When ErOBr in P4/nmm is calculated with r2SCAN+rVV10, the electron density-of-states effective mass is 0.61 mₑ, the effective density of states at the conduction band edge at 300 K is 1.2e+19 cm^-3, the spacing of the two lowest CBs is 0.34 eV, the hole effective mass is 1.6 mₑ, the valence-band density-of-states effective mass is 1.7 mₑ and the valence-band effective DOS at 300 K is 5.7e+19 cm^-3.
We ran r2SCAN+rVV10 on Ba2OClF in P3m1 and found that its electron effective mass m* is 0.46 mₑ.
When tetragonal Mg₃InTe₄ in I4̄2m, no. 121 is calculated with r2SCAN+rVV10, the ω_p is 1.81 eV, the r.m.s. Fermi speed is 3.19 ×10⁵ m/s, the electrical resistivity times electron MFP is 49.6 ×10⁻¹⁶ Ω m², the minimum plasma energy ħω_p is 0.59 eV, the largest intraband plasma frequency is 2.17 eV and the best-axis ρλ is 34.9 ×10⁻¹⁶ Ω m².
When tetragonal Sc₂MgGeC in P4/mmm, no. 123 is calculated with DFT (r2SCAN), the ΔE_f is -0.66 eV atom⁻¹.
We ran DFT (r2SCAN) on orthorhombic Sc₄SnBiO in Cmcm, no. 63 and found that its Bi 6s electron count per atom (filled states) is 1.6, its E_F-referenced center of mass of the occupied Bi 6s partial DOS is -11.89 eV, its Bi 6p electron count per atom (filled states) is 4.0, its E_F-referenced center of mass of the occupied Bi 6p partial DOS is -3.43 eV, its O 2p electron count per atom (filled states) is 4.9 and its E_F-referenced center of mass of the occupied O 2p partial DOS is -6.59 eV.
We ran hybrid DFT (HSE06) on monoclinic NaBN₂H₆ in P2₁/c, no. 14 and found that its calculated band-gap energy is 5.84 eV.
We ran r2SCAN+rVV10 on Y8BTe4S3 in R-3m and found that its DOS at the Fermi level (SOC included) is 0.29 per eV per atom.
When triclinic Bi₁₇W₃O₃₃ in P1, no. 1 is calculated with r2SCAN+U, the valence-band effective DOS at 300 K is 2.1e+20 cm^-3, the E(VB) − E(VB−1) in the spin channel of the valence-band maximum is 0.16 eV and the E_VBM − E_VBM(opposite spin) is 0.25 eV.
We ran DFT (r2SCAN) on tetragonal La₃VN₅ in I4/mcm, no. 140 and found that its bulk modulus K is 132 GPa.
When cubic Ca₃Co₄Ga₄ in I4̄3m, no. 217 is calculated with DFT (r2SCAN), the magnetization M is 0.00 μB per atom.
When monoclinic Pa₂MgSb₂N₂ in C2/m, no. 12 is calculated with r2SCAN shifted to the HSE06 gap, the n_b(589 nm) is 3.31, the index of refraction at 589 nm along a principal axis tilted 4° from a is 4.03 and the refractive index at 589 nm approximately along c* is 3.98.
We ran DFT (r2SCAN) on rhombohedral CaZr₄S₈ in R3̄m, no. 166 and found that its g(E_F) is 0.36 per eV per atom.